Relaxed structures from a DFT study of K on Mg's site in MgZnO2 (Pmc21)

They can include metastable forms and reference structures, such as a clean host or a free molecule. Learned potentials proposed many of the starting structures, and made any amorphous part.

A periodic cell (KMg15O32Zn16, charge +1), relaxed in DD-RSH-CAM with forces of up to 0.13 eV/Å left:
64
Lattice="-6.5291 5.614 5.1527 -6.5291 5.614 -5.1527 -6.5291 -5.614 5.1527" pbc="T T T"
Mg -6.524 4.62 -2.502
O -8.198 3.734 -1.986
O -4.856 3.728 -1.981
O -9.819 6.504 -1.961
Zn -11.376 3.954 -0.06
Mg -9.643 0.891 -0.045
Mg -3.403 0.889 -0.049
Mg -6.525 0.96 -0.011
Zn -8.17 3.712 -0.023
Zn -4.883 3.712 -0.021
Mg -9.812 6.554 -0.01
Zn -11.444 9.31 0.008
O -6.528 4.602 0.517
O -8.13 1.847 0.603
O -4.918 1.844 0.602
O -13.058 4.682 0.587
O -9.749 4.716 0.625
O -11.417 7.415 0.585
O -13.053 10.062 0.732
O -11.041 2.097 0.781
Mg -9.806 -0.956 2.548
Mg -3.251 -0.953 2.545
Mg -6.53 4.597 2.475
Mg -6.526 -0.948 2.555
Zn -8.143 1.861 2.588
Zn -4.91 1.858 2.59
Mg -13.054 4.684 2.569
Mg -9.759 4.668 2.587
Zn -14.684 7.486 2.558
Zn -11.434 7.485 2.551
Zn -14.7 1.88 2.9
Zn -11.41 1.88 2.893
O -8.158 -1.87 3.143
O -4.896 -1.87 3.152
O -13.055 0.913 3.235
O -9.762 0.89 3.187
O -6.528 0.895 3.197
O -8.149 3.741 3.165
O -4.905 3.743 3.16
O -14.693 3.806 3.159
O -11.418 3.805 3.163
O -16.35 6.546 3.179
O -13.058 6.537 3.179
O -9.77 6.544 3.175
K -6.537 -4.551 5.055
Zn -8.203 -1.672 5.084
Mg -9.778 0.939 5.139
Zn -14.688 3.804 5.142
Zn -11.428 3.796 5.145
Mg -6.531 0.969 5.154
Zn -8.135 3.698 5.163
Mg -13.051 0.921 5.368
O -14.739 1.906 5.594
O -11.369 1.908 5.606
O -8.174 1.802 5.741
O -16.34 4.7 5.744
O -9.776 4.696 5.739
O -9.826 -0.9 5.776
O -13.057 4.716 5.756
O -8.54 -3.514 5.929
Zn -14.739 1.892 7.588
Zn -11.382 1.893 7.593
Mg -9.822 -0.944 7.737
O -13.059 0.921 7.724
